Computed values

crystal, system, functional, remark, result
"cubic rocksalt (B1) Al₀.₆₇Sc₀.₃₃N with zinc and silicon substituting 2.08% and 2.08% of the cations, respectively", "σ = 0, single SQS configuration, Al₃₀Sc₁₆SiZnN₄₈", r2SCAN+rVV10, not checked against measurements, a lattice parameter 4.215 Å
"layered hexagonal GaN doped with 33.3 cat% Lu, held flat", "εxx = εyy = -1% referred to the wurtzite phase's (0001) plane, one SQS realization, Ga₃₂Lu₁₆N₄₈", DFT-r2SCAN, not checked against measurements, a lattice parameter 3.331 Å; lattice constant c 5.230 Å
polar orthorhombic (Pca21) Hf0.5Zr0.5O2 with Mg on 6.25% of the cation sites and Ta on 12.5% of the cation sites, "stress-free, one quasi-random Hf13Zr13Ta4Mg2O64 cell", DFT (LDA), not checked against measurements, a lattice parameter 5.182 Å; lattice parameter b 4.967 Å; lattice constant c 4.995 Å
"Li/Al co-substituted ZnO in the layered hexagonal phase, kept flat, with cation-site fractions of 25% and 25%, respectively", "σ = 0, single SQS configuration, Zn₂₄Li₁₂Al₁₂O₄₈", DFT-r2SCAN, not checked against measurements, a lattice parameter 3.388 Å; lattice constant c 4.209 Å
Mg-substituted polar orthorhombic Hf₀.₂₅Zr₀.₇₅O₂ with Mg on 6.25% of cation sites and 3.12% of the O sites vacant to compensate it, "σ = 0, single SQS configuration, Zr₂₃Hf₇Mg₂O₆₂", DFT-PBEsol, not checked against measurements, a lattice parameter 5.219 Å; lattice parameter b 5.049 Å; lattice constant c 5.080 Å
layered hexagonal (held flat) GaN with Ca on 8.33% of the cation sites and Zr on 8.33% of the cation sites, "clamped to the wurtzite phase's (0001) plane at +2% biaxial strain, one quasi-random Ga40Ca4Zr4N48 cell", DFT-PBEsol, not checked against measurements, a lattice parameter 3.335 Å; lattice constant c 4.829 Å
"cubic rocksalt (B1) ZnO with sodium and yttrium substituting 16.7% and 16.7% of the cations, respectively", "σ = 0, single SQS configuration, Zn₃₂Na₈Y₈O₄₈", DFT-PBEsol, not checked against measurements, a lattice parameter 4.442 Å
"B/Lu co-substituted AlN in the layered hexagonal phase, kept flat, with cation-site fractions of 16.7% and 16.7%, respectively", "σ = 0, single SQS configuration, Al₃₂B₈Lu₈N₄₈", DFT (LDA), not checked against measurements, a lattice parameter 3.271 Å; lattice constant c 4.470 Å
"dysprosium-doped zinc blende GaN, 4.17 at.% on the cation sublattice", "σ = 0, single SQS configuration, Ga₄₆Dy₂N₄₈", DFT-PBEsol, not checked against measurements, a lattice parameter 4.529 Å
zinc blende AlN with Fe on 4.17% of the cation sites, "stress-free, one quasi-random Al46Fe2N48 cell", r2SCAN+rVV10, not checked against measurements, a lattice parameter 4.372 Å
Tb-substituted polar orthorhombic HfO₂ with Tb on 6.25% of cation sites and 1.56% of the O sites vacant to compensate it, "σ = 0, single SQS configuration, Hf₃₀Tb₂O₆₃", DFT-PBEsol, not checked against measurements, a lattice parameter 5.245 Å; lattice parameter b 5.035 Å; lattice constant c 5.072 Å
"B/Gd co-substituted AlN in the layered hexagonal phase, kept flat, with cation-site fractions of 4.17% and 4.17%, respectively", "σ = 0, single SQS configuration, Al₄₄B₂Gd₂N₄₈", DFT-r2SCAN, not checked against measurements, a lattice parameter 3.285 Å; lattice constant c 4.276 Å
rock salt GaN with Li on 2.08% of the cation sites and Ti on 4.17% of the cation sites, "stress-free, one quasi-random Ga45Ti2LiN48 cell", r2SCAN+rVV10, not checked against measurements, a lattice parameter 4.213 Å
wurtzite ZnO alloyed with Cd at 8.33% of the cation sites, "(0001) film, -3% biaxial strain, one Zn₄₄Cd₄O₄₈ SQS", DFT (LDA), not checked against measurements, a lattice parameter 3.121 Å; lattice constant c 5.353 Å
layered hexagonal (held flat) GaN with Mg on 4.17% of the cation sites and Sn on 4.17% of the cation sites, "stress-free, one quasi-random Ga44Mg2Sn2N48 cell", DFT-r2SCAN, not checked against measurements, a lattice parameter 3.326 Å; lattice constant c 4.743 Å
polar orthorhombic ZrO₂ (space group Pca2_1) with 6.25% of the cations replaced by Ca and 12.5% by Ta, "σ = 0, single SQS configuration, Zr₂₆Ta₄Ca₂O₆₄", DFT-HSE06, not checked against measurements, a lattice parameter 5.269 Å; lattice parameter b 5.049 Å; lattice constant c 5.095 Å